## lone iridium adatom on Ir(111)
transition-state theory on r²SCAN+rVV10 results
remark: this method missed its lab check on barriers
hop frequency per pathway in the easiest direction at 25 °C: 2.7e+06 s⁻¹
hop frequency per pathway in the easiest direction at 100 °C: 4.2e+07 s⁻¹
hop frequency per pathway in the easiest direction at 250 °C: 9.7e+08 s⁻¹
hop frequency per pathway in the easiest direction at 400 °C: 5.5e+09 s⁻¹